Computed values

Calculations on a P self-interstitial in InP (charge +3, atom: In with 4 P at 2.54 to 2.83 Å, 5.2 Å from the defect) with r²SCAN ΔSCF (remark: such values missed their lab check, which had only other elements; one k-point can split like atoms by about 0.3 eV) yield an initial-state In 3d binding-energy shift with respect to the pristine crystal of 0.87 eV.